Computed values

At the hybrid DFT (HSE06) level, PdSn2 in Pnnm shows a density of states within about 0.2 eV of the Fermi level of 0.327 states/eV per atom.
According to DFT (r2SCAN), Cu2HgSiSe2Te2 in Fmm2 has a formation energy of -0.24 eV/atom.
At the hybrid DFT (HSE06) level, GaSb₆P₂As₅ in R3m shows a theoretical band gap of 0.00 eV.
According to DFT (PBEsol), HgAg₂GeSSe₃ in Cm ((001) in-plane biaxial strain of +1%) has an energy relative to the unstrained cell of 0.652 meV/atom and a mean in-plane stress, positive in tension of 0.416 GPa.
At the DFT (r2SCAN) level, Al₂ZnGeN₄ in Pm (remark: without LO-TO splitting) shows a highest zone-center phonon of 823 cm-1.
According to PET-MAD-S 1.6 (machine-learned potential), Pd3In in Pmmn has a shear modulus (Hill average) of 31.85 GPa, a Young's modulus (Hill average) of 88.79 GPa, a Poisson's ratio (Hill average) of 0.394, a longitudinal speed of sound in a polycrystal of 4.022 km/s, a transverse speed of sound in a polycrystal of 1.684 km/s and an elastic Debye temperature of 224.8 K.
At the r2SCAN+D3(BJ) level, Mg2CdZnO4 in I-42m shows a volume of 12.7 Å³/atom.
At the EAM (force field) level, MoW₂Ta in Immm (under 4 GPa) shows a lowest optical phonon at the zone centre (negative if imaginary) of 120.2 cm⁻¹.
At the DFT (r2SCAN) level, Rb₂SeCl₄IBr in I4mm ((110) in-plane biaxial strain of +2.4%) shows a theoretical smallest direct gap of 2.298 eV.
According to DFT (PBEsol), WTi₂Ta₃ in Cmmm has a volume of 16.9 Å³/atom.
According to DFT (r2SCAN), AgAu₃Hf₂ in P4mm has a Drude plasma energy (mean over directions) of 2.647 eV, a Drude plasma energy (in the basal plane) of 2.824 eV, a Drude plasma energy (along c) of 2.253 eV, a resistivity times mean free path, ρλ (mean over directions) of 26.84 10⁻¹⁶ Ω m², a resistivity times mean free path, ρλ (in the basal plane) of 22.85 10⁻¹⁶ Ω m² and a resistivity times mean free path, ρλ (along c) of 41.27 10⁻¹⁶ Ω m².
At the DFT (r2SCAN) level, Cu₂LaCaAs₂ in P-3m1 shows a Drude plasma energy (mean over directions) of 2.650 eV, a Drude plasma energy (in the basal plane) of 3.118 eV, a Drude plasma energy (along c) of 1.271 eV, a resistivity times mean free path, ρλ (mean over directions) of 29.04 10⁻¹⁶ Ω m², a resistivity times mean free path, ρλ (in the basal plane) of 21.19 10⁻¹⁶ Ω m² and a resistivity times mean free path, ρλ (along c) of 112.2 10⁻¹⁶ Ω m².
According to MACE-MPA-0 (machine-learned potential), CoCdOS in P4/nmm (remark: doubtful: it relaxed to a cell whose proportions differ from the given one's by over 8%) has a lowest optical phonon at the zone centre (negative if imaginary) of -70.07 cm⁻¹.
According to MACE-MPA-0 (machine-learned potential), LaSr₃O₄ in C2/m has a shear modulus (Hill average) of 45.45 GPa, a Young's modulus (Hill average) of 112.0 GPa, a highest zone-centre vibration of the computed cell of 300.8 cm⁻¹, a Poisson's ratio (Hill average) of 0.232, a longitudinal speed of sound in a polycrystal of 4.947 km/s and a transverse speed of sound in a polycrystal of 2.921 km/s.
At the hybrid DFT (HSE06) level, PdNa₂H₆ in Fm-3m shows a theoretical band gap of 3.83 eV.
According to DFT (PBEsol), CaSc2Ni3 in P4/mmm has a bulk modulus of 86 GPa.
At the optPBE-vdW level, Al₃GaAs₂PSb in Cm shows a theoretical band gap of 0.60 eV.
At the DFT (PBEsol) level, CdSiPSb in I2₁2₁2₁ shows a formation energy of -0.01 eV/atom.
At the WC level, Ga₅RhLa in P4/mmm shows a density of states within about 0.2 eV of the Fermi level of 0.318 states/eV per atom.
According to N12, TlNaS in P3m1 has an elastic constant C13 of 5.68 GPa, an elastic constant C33 of 17.97 GPa, an elastic constant C44 of 4.27 GPa, a Poisson's ratio (Hill average) of 0.266, a longitudinal speed of sound in a polycrystal of 2.013 km/s and a transverse speed of sound in a polycrystal of 1.136 km/s.
According to hybrid DFT (HSE06), Ca2AuBi in Fm-3m (-0.75% biaxial strain in the (001) plane) has a volume of 27.2 Å³/atom.
According to DFT (r2SCAN), CdHgBe2Te4 in P3m1 has a lowest optical phonon at the zone centre (negative if imaginary) of 18.81 cm⁻¹.
At the AM05 level, Mg₃CaH₄N₄ in P2 shows a mean electronic relative permittivity of 4.084 and a long-wavelength refractive index (mean over directions) of 2.021.
According to DFT (LDA), BaMnPF in P4/nmm (remark: doubtful: it includes the strain energy of another functional's geometry) has a formation energy of -1.72 eV/atom.